DFT results

* Al₃CaLiN₄ (No. 88): r²SCAN m* of holes parallel to the (001) plane 1.6 m_e, hole effective mass along the c axis 1.6 m_e